Task: estimate the HSE06 result for monoclinic MgSbS2Br in C2/m.
Answer: enthalpy of formation -0.98 eV atom⁻¹

Q: What does vdW-DF2 give for SrWS4 in I41/a (remark: without LO-TO splitting)?
A: The highest optical phonon frequency at Γ is 453 cm⁻¹.

Q: What does r2SCAN give for tetragonal SrLu2S2H4 in I4/mmm (under uniaxial strain of -0.5% in the [100] direction) (remark: without LO-TO splitting)?
A: The highest optical phonon frequency at Γ is 1138 cm⁻¹.

Q: What does MACE-MPA-0 (machine-learned potential) give for tetragonal HfTiN2O in I4mm?
A: The enthalpy of formation is -2.18 eV atom⁻¹.

In experiments on Al2S3 (P61), the band gap is 4.1 eV.
Q: What does WC give for rhombohedral dialuminum trisulfide in R-3?
A: The computed lowest direct band-gap energy E_dir is 2.385 eV.

Q: What does PET-OMAD-S (machine-learned potential) give for trigonal Pb3Sn3S2Se4 in P-3m1?
A: The lowest Γ-point phonon frequency excluding acoustic modes (imaginary reported as negative) is 28.61 cm⁻¹.

Task: estimate the AM05 result for tetragonal NbVPd2 in P4/mmm.
Answer: mean atomic volume 14.7 Å³/atom

Q: What does PBEsol give for rhombohedral Y3InS6 in R3?
A: The hole eff. mass (directional harmonic avg.) is 0.651 m₀, the G_VRH is 22.97 GPa, the polycrystalline Young's modulus (Hill) is 62.60 GPa, the single-crystal elastic constant C11 is 112.4 GPa and the single-crystal elastic constant C12 is 70.06 GPa.

Task: estimate the PBEsol result for CuSn4 in Ccce (-2% uniaxial strain along [010]) (remark: without LO-TO splitting).
Answer: highest optical phonon frequency at Γ 163 cm⁻¹

Q: What does HSE12s give for orthorhombic B3N2P in Imm2?
A: The computed lowest direct band-gap energy E_dir is 1.637 eV.

Task: estimate the r²SCAN+rVV10 result for trigonal Ti4S2Se5Te in P3m1.
Answer: enthalpy of formation -1.32 eV atom⁻¹

Q: What does MACE-MPA-0 (machine-learned potential) give for tetragonal Hf2Zr2O in P4/mmm?
A: The bulk modulus B0 is 130 GPa.

Task: estimate the MACE-MPA-0 (machine-learned potential) result for triclinic InBiTa2O8 in P-1 ((001) biaxial strain, ε = +1.6%).
Answer: lowest Γ-point phonon frequency excluding acoustic modes (imaginary reported as negative) 49.24 cm⁻¹

Q: What does HSE06 give for cubic TiRuNiAl in F-43m?
A: The DOS near EF (about ±0.2 eV) is 0.496 states/eV per atom and the mean carrier speed at the Fermi energy is 5.677 10⁵ m/s.

Q: What does PBEsol give for orthorhombic Sc2HfTe4 in Cmmm (remark: without LO-TO splitting)?
A: The highest optical phonon frequency at Γ is 242 cm⁻¹.

Task: estimate the r2SCAN result for Cu2In in Cmcm.
Answer: mean atomic volume 15.0 Å³/atom

Task: estimate the HSE06 result for tetragonal TiNbAs in P4/nmm.
Answer: DOS near EF (about ±0.2 eV) 0.442 states/eV per atom

Q: What does ωB97X give for rhombohedral Cs5CuSbAs in R3m?
A: The computed lowest direct band-gap energy E_dir is 5.536 eV.

Q: What does HSE06 give for monoclinic Ag4SiGeO6 in Cm?
A: The computed lowest direct band-gap energy E_dir is 1.295 eV.

Q: What does PBEsol give for La2CuSi in Pmm2 (remark: without LO-TO splitting)?
A: The highest optical phonon frequency at Γ is 238 cm⁻¹.

Task: estimate the r²SCAN+rVV10 result for monoclinic TiZrSnS6 in Cm (remark: doubtful: it includes the strain energy of another functional's geometry).
Answer: ΔE_mix vs. C2/m TiSn2S6 and C2/m TiZr2S6 12.63 meV/atom

Q: What does PET-MAD-S 1.6 (machine-learned potential) give for orthorhombic InAlAsSb in Pmm2 ((100) biaxial strain, ε = -2.4%)?
A: The E(ε) − E(0) is 11.19 meV/atom and the average in-plane stress (tensile positive) is -2.624 GPa.

Q: What does WC give for tetragonal CdZnSn2As4 in I-4 (1.5 GPa)?
A: The computed band gap Eg is 0.00 eV.

Task: estimate the r2SCAN result for VMo in Imma.
Answer: DOS near EF (about ±0.2 eV) 0.706 states/eV per atom, mean carrier speed at the Fermi energy 5.052 10⁵ m/s, isotropically averaged Drude plasma energy 6.485 eV and mean ρ0 × λ over crystal directions 7.462 10⁻¹⁶ Ω m²